Compound, Symmetry, System, Functional, Result
Ga2Te5, I4/m, "+2.25% uniaxial strain along [100], other dimensions held", HSE06, mean nearest-neighbour distance 2.700 Å; shortest Ga–X distance (X in the first shell) 2.648 Å; first-shell Ga bond distance (max.) 2.652 Å
Ge3As4, P-43m, on the lattice of Sn3As4, r2SCAN, mean nearest-neighbour distance 2.589 Å; mean Ge-site bond distance (CN = 4) 2.589 Å
hexagonal ZrNiCdAl, "P-6m2, No. 187", in the ZrNiAuAl lattice, r2SCAN, mean nearest-neighbour distance 2.609 Å; mean Cd-site bond distance (CN = 11) 2.786 Å
tetragonal AgIn2PS2, "I-4m2, No. 119", in the AgIn2AsS2 lattice, r2SCAN, mean nearest-neighbour distance 2.548 Å; mean P-site bond distance (CN = 4) 2.561 Å
tetragonal Na3AsSe4, "I-42m, No. 121", in the Na3SbSe4 lattice, r2SCAN, mean nearest-neighbour distance 2.569 Å; mean As-site bond distance (CN = 4) 2.334 Å
monoclinic NiSiS3, "C2/m, No. 12", in the PdSiS3 lattice, r²SCAN+rVV10, mean nearest-neighbour distance 2.159 Å; mean Ni-site bond distance (CN = 4) 2.226 Å
Pt2AgGa2, P-3m1, on the lattice of Pt2ZnGa2, r2SCAN, mean nearest-neighbour distance 2.488 Å; mean Ag-site bond distance (CN = 6) 2.659 Å
Bi2AsN, P4/mmm, on the lattice of Y2AsN, PBEsol, mean nearest-neighbour distance 2.679 Å; mean Bi-site bond distance (CN = 6) 2.685 Å
cassiterite (stannic oxide), -, "uniaxial ε_[001] = +3.6%, ε⊥ = 0", r2SCAN, mean nearest-neighbour distance 2.070 Å; shortest O–X distance (X in the first shell) 2.070 Å; first-shell O bond distance (max.) 2.110 Å
rhombohedral MgCd2Zn2Se5, "R3m, No. 160", in the MgCd2Zn2S5 lattice, r2SCAN, mean nearest-neighbour distance 2.414 Å; mean Se-site bond distance (CN = 4) 2.446 Å
cubic Ba2ScTaO6, "Fm-3m, No. 225", in the Ba2FeTaO6 lattice, r2SCAN, mean nearest-neighbour distance 2.167 Å; mean Sc-site bond distance (CN = 6) 2.080 Å
tetragonal LaYAgAl, "P4mm, No. 99", in the LaYAgZn lattice, r2SCAN, mean nearest-neighbour distance 3.105 Å; mean Al-site bond distance (CN = 13) 3.342 Å
tetragonal Ti4Si3GeSe4, "I-42m, No. 121", in the Ti4Si3GeTe4 lattice, PBEsol, mean nearest-neighbour distance 2.652 Å; mean Se-site bond distance (CN = 4) 2.729 Å
rhombohedral RbBiSTe, "R3m, No. 160", in the CsBiSTe lattice, PBEsol, mean nearest-neighbour distance 3.071 Å; mean Rb-site bond distance (CN = 6) 3.573 Å
hexagonal PdAlO2, "P6_3/mmc, No. 194", in the PdGaO2 lattice, r2SCAN, mean nearest-neighbour distance 1.977 Å; mean Al-site bond distance (CN = 6) 1.945 Å
triclinic BaSrB2Se5, "P1, No. 1", in the BaSrB2S5 lattice, r2SCAN, mean nearest-neighbour distance 2.171 Å; mean distance between the Se site and its first-shell neighbors 1.939 Å
tetragonal ordered HfZn0.5Cd0.5, "P4/mmm, No. 123", in the Hf2ZnIn lattice, r2SCAN, mean nearest-neighbour distance 2.928 Å; mean Cd-site bond distance (CN = 12) 3.106 Å
SrCaBi2O6, R3, "-2.25% biaxial strain in the (10-10) plane, other dimensions held", r2SCAN, mean nearest-neighbour distance 2.160 Å; shortest Sr–X distance (X in the first shell) 2.448 Å; first-shell Sr bond distance (max.) 2.755 Å
tetragonal RbMgAgTe2, "I-4m2, No. 119", in the CsMgAgTe2 lattice, r2SCAN, mean nearest-neighbour distance 3.095 Å; mean Rb-site bond distance (CN = 8) 3.976 Å
tetragonal ordered ZnSe0.5Te0.5, "P-4m2, No. 115", "uniaxial ε_[001] = +1.5%, ε⊥ = 0", r2SCAN, mean nearest-neighbour distance 2.535 Å; shortest Te–X distance (X in the first shell) 2.626 Å; first-shell Te bond distance (max.) 2.626 Å
monoclinic PbSn2ZnTe4, "C2/m, No. 12", in the CdSn2ZnTe4 lattice, r2SCAN, mean nearest-neighbour distance 2.979 Å; mean Pb-site bond distance (CN = 6) 3.151 Å
orthorhombic BeZn4Se3Te2, "Imm2, No. 44", "uniaxial ε_[010] = -1.5%, ε⊥ = 0", r2SCAN, mean nearest-neighbour distance 2.454 Å; shortest Zn–X distance (X in the first shell) 2.448 Å; first-shell Zn bond distance (max.) 2.596 Å
orthorhombic Sc2Ru4BCSi2, "Amm2, No. 38", in the Sc2Co4BCSi2 lattice, r2SCAN, mean nearest-neighbour distance 2.141 Å; mean Ru-site bond distance (CN = 4) 2.189 Å
tetragonal MgAg2TiSe4, "I-4, No. 82", shear strain of +0.75% between the [110] and [001] directions, PBEsol, mean nearest-neighbour distance 2.469 Å; shortest Ti–X distance (X in the first shell) 2.394 Å; first-shell Ti bond distance (max.) 2.395 Å
rhombohedral ordered Cd0.5Zn0.5Te, "R3m, No. 160", shear strain of +2.25% between the [1-100] and [0001] directions, r2SCAN, mean nearest-neighbour distance 2.696 Å; shortest Te–X distance (X in the first shell) 2.644 Å; first-shell Te bond distance (max.) 2.827 Å
trigonal discandium carbide (Sc2C), "P-3m1, No. 164", "+1% (0001) biaxial strain, out-of-plane dimension fixed", r2SCAN, mean nearest-neighbour distance 2.292 Å; shortest C–X distance (X in the first shell) 2.292 Å; first-shell C bond distance (max.) 2.292 Å
monoclinic ZnSbAs2, "Cm, No. 8", in the SnSbAs2 lattice, PBEsol, mean nearest-neighbour distance 2.536 Å; mean Zn-site bond distance (CN = 5) 2.822 Å
epsilon-indium monoselenide, "P-6m2, No. 187", "uniaxial ε_[11-20] = +1.5%, ε⊥ = 0", r²SCAN+D3(BJ), mean nearest-neighbour distance 2.648 Å; shortest In–X distance (X in the first shell) 2.647 Å; first-shell In bond distance (max.) 2.789 Å
hexagonal Hf2SiO, "P6_3/mmc, No. 194", "+1.5% (0001) biaxial strain, out-of-plane dimension fixed", r2SCAN, mean nearest-neighbour distance 2.442 Å; shortest Si–X distance (X in the first shell) 2.782 Å; first-shell Si bond distance (max.) 3.074 Å
cubic beryllium peroxide (BeO2), "Pa-3, No. 205", "+2% (001) biaxial strain, out-of-plane dimension fixed", r2SCAN, mean nearest-neighbour distance 1.582 Å; shortest Be–X distance (X in the first shell) 1.813 Å; first-shell Be bond distance (max.) 1.859 Å
orthorhombic RuRh, "Pmmn, No. 59", in the RuPt lattice, PBEsol, mean nearest-neighbour distance 2.682 Å; mean Rh-site bond distance (CN = 12) 2.724 Å
cubic IrAgCuGa, "F-43m, No. 216", in the IrPdCuGa lattice, r2SCAN, mean nearest-neighbour distance 2.596 Å; mean Ag-site bond distance (CN = 8) 2.596 Å